Simulation summary

When extra B atom at an interstitial site near the amorphous SiO2/amorphous InGaZnO4 interface (0.6 Å into the amorphous SiO2 from interface 2, bonded to 3 O at charge +3, bonded to 3 O at charge +1, Fermi level at the VBM of amorphous InGaZnO4, against α-rhombohedral B) is calculated with r²SCAN (remark: one site in one model; includes a wider rearrangement of the stack; the defect moves or rebonds away from this site; not converged with the cell's size; an unsure charge correction; not checked against measurements), the defect formation energy in charge state +3 is -6.65 eV. We ran r2SCAN+rVV10 on monoclinic P21/c HfO2 co-doped with Si (6.25%) and Ti (6.25%) on the cation sublattice (fully relaxed Hf28Si2Ti2O64 supercell, one special quasi-random structure) (remark: a more distorted form of the stress-free monoclinic phase is lower) and found that its density is 9.510 g/cm3 and its effective polar phonon frequency ω_eff is 333 cm⁻¹. We ran r2SCAN+rVV10 on the etch step H2O2(g) → H2O (near the surface, with no covalent bond to it) + O (on the site's neighbour Si and a further Ge), with the surface's Si-Ge parted (the first reaction of H2O2 near the Si-Si back bond of (*Ge)(*GeH)(*Si)SiH) on H-covered Si0.5Ge0.5(100) surface (2×1, 1 H on each dimer atom) (near the site: one Si that starts bonded to Si at 2.36, Si at 2.36, Si at 2.39 and Ge at 2.41 Å, 1.22 nm² cell) (remark: not checked against measurements; one random arrangement of the alloy) and found that its initial-state adsorption energy Ead (negative for binding) is -0.31 eV and its reaction energy from separated reactants to product is -4.24 eV. When an isolated Nb adatom on the bare InP(110) surface (including reactive configurations with the surface) is calculated with rev-vdW-DF2 (remark: the same calculation in r2SCAN+rVV10 missed its lab check; may include a change of the surface itself; an atom lies within the surface; it reacts with the surface, and a lower structure may well be missing; the program warned about an electronic state), the binding energy relative to the free atom (positive = bound) is 6.38 eV. When AlH(CH3)2* → Al(CH3)2* + H*, Al/Cu-terminated θ-CuAl2(101) is calculated with rev-vdW-DF2 (remark: this method puts whole depositions too far uphill), the ΔE of reaction with adsorbates at infinite separation is -0.11 eV. When GaN (P63mc) with Hf on 2.78% of the Ga sites (1.2×10²¹ cm⁻³) (periodic array of neutral dopants, at the undoped r2SCAN lattice, no spin-orbit coupling) is calculated with r²SCAN (remark: the same calculation in HSE06 missed its lab check), the calculated Δ(EC − EV) on doping for the host-like band edges is 0.053 eV. We ran r2SCAN+rVV10 on an Al atom (bonded to 3 O, and to O of the surface) of intact adsorbed Al(OMe)3 on hydroxylated α-Al2O3(0001), with 15.3 bridging OH per nm² (coverage 0.73 per nm²) and found that its minimum bond distance r_min(Al–O) is 1.73 angstrom, its maximum bond distance r_max(Al–O) is 1.74 angstrom, its r(Al_ads–O_surf) is 1.83 angstrom and its vertical offset Δz from the highest non-H atom of the pre-adsorption surface is 1.9 angstrom. When an I atom (bonded to Hf, and to Co and Si of the surface; one of 2 alike) of intact adsorbed HfI4 on bare CoSi2(111), ending in a Si-Co-Si trilayer (coverage 0.91 per nm²) is calculated with r2SCAN+rVV10 (remark: at best metastable, as a reacted form is lower), the d(I–Hf) is 3.11 angstrom, the r(I_ads–Co_surf) is 2.69 angstrom, the r(I_ads–Si_surf) is 2.78 angstrom and the vertical offset Δz from the highest non-H atom of the pre-adsorption surface is 2.1 angstrom. We ran one-shot HSE06 on r2SCAN+rVV10 orbitals and geometries on a free-standing (101) slab of polar orthorhombic (Pca21) ZrO2 with 8 cation layers (polarization along c, HF adsorbed on both sides, 1 per side per 37 Å² surface cell) (remark: not checked against measurements) and found that its ΔE_bulk of the parent phase relative to the m-phase (P21/c) is 62.4 meV per cation. When a Co substitutional on Si in 3C-silicon carbide (N↑ − N↓ equivalent to 4 μB at q = -1 and 3 μB at q = -2) is calculated with HSE06 (remark: the spin is unsure), the (−/2−) defect level above the top of the valence band is 1.94 eV and the (−/2−) defect level below the bottom of the conduction band is 0.28 eV. When an O atom (bonded to 4 In; 2.62 Å from the defect) at an O vacancy holding one H (charge +1; as H on metal; the missing O was bonded to 4 In; nearest metals In at 2.1 Å, In at 2.3 Å, In at 2.5 Å, In at 2.6 Å and Ga at 3.3 Å) in amorphous mixed oxide of indium, gallium and zinc in the atomic proportions 4:1:1 is calculated with HSE06 on r2SCAN geometries (remark: such values missed their lab check; a learned potential made the glass; the sign means little, as η is near 1), the ¹⁷O quadrupolar coupling constant C_Q is -2.79 MHz. When an O atom (bonded to 1 Ga and 3 Zn; 2.60 Å from the defect) at an O vacancy holding one H (charge -1; as H on metal; the missing O was bonded to 2 Ga and 1 Zn; nearest metals Ga at 1.5 Å, Ga at 1.7 Å, Zn at 2.1 Å, Zn at 3.2 Å and Zn at 3.4 Å) in amorphous In-Ga-Zn oxide (In:Ga:Zn = 1:1:2) is calculated with LAK on r2SCAN geometries (remark: such values missed their lab check; a learned potential made the glass; metals trap two of the electrons, and in HSE06 such forms are almost never as stable as charge +1), the ¹⁷O quadrupolar coupling constant C_Q is 2.80 MHz. When the band of the torsion of OH bonded to Si (one mode per cell) at the reacting site after the step O-H* + SiPh(OMe)3 → O-SiPh(OMe)2* + MeOH on α-cristobalite SiO2(101) slab bearing 4.9 single silanols (≡Si-OH) per square nanometer of surface (1.6 nm² surface cell) is calculated with r2SCAN+rVV10 (remark: the product may have lower forms), the weight of the assigned motion in the band is 53 %. We ran r2SCAN+rVV10 on the reaction NH3(g) + CH3* → NH2* + CH4(g) (exchange with a surface group; the molecule's H atom bonds to the surface group's C atom, and the rest of the molecule stays on the surface) at a surface Ga atom on (10-10)-oriented GaN with an otherwise clean surface and +1.5% in-plane biaxial strain (H adsorbed on a neighbouring N atom, 1.35 nm² slab cell) (remark: not checked against measurements) and found that its pre-reaction adsorption energy, negative when bound is -1.64 eV, its reaction energy ΔE, separated reactants → separated products is -0.41 eV and its reaction energy excluding product desorption (separated reactants to adsorbed products) is -0.28 eV. We ran r2SCAN+rVV10 on a Cl atom (bonded to 2 Al of the surface) of reacted Si2Cl6 (split into Cl4Si2 (on Al and N) and 2 × Cl (on Al)) on bare AlN(10-10) (coverage 1.08 per nm²) (remark: other products may be lower) and found that its shortest Cl–Al bond length to the surface is 2.41 angstrom, its d_max(Cl–Al_surf) is 2.45 angstrom and its vertical offset Δz from the highest non-H atom of the pre-adsorption surface is 1.9 angstrom. We ran DD-PBE0 on HSE06 geometries on a Ti substitutional on Hf in hafnium oxide [Pca21] (charge -1, spin 1/2, about C1 symmetry, nucleus: Hf with 7 O at 2.05 to 2.27 Å, 3.54 Å from the atom with the most spin) (remark: the electron may be partly the host's own) and found that its ∫(ρ↑ − ρ↓) dV over the atom's Voronoi cell is 0.000 electrons.